First-principles data

At the DFT (r2SCAN) level, a N atom occupying an O lattice site in cubic Sr<sub>3</sub>AlO (Pm-3m) (substituted fraction x = 1/8) shows an energy of substitution of 4.18 eV.